HfO2 [Pca21], Lu on Hf's site, charge 0, spin 1/2, about C1 symmetry, nucleus: Hf with 7 O at 2.09 to 2.22 Å, 2.12 Å from the atom with the most spin
functional: PBEsol on HSE06 geometries
remark: a lower, rearranged state exists; the defect's images may have set the spin's place; the electron may be partly the host's own; the isotropic part lacks core polarization
isotropic ¹⁷⁷Hf hyperfine coupling a: -12.2 MHz
axial ¹⁷⁷Hf hyperfine coupling b (A∥ = a + 2b): -0.31 MHz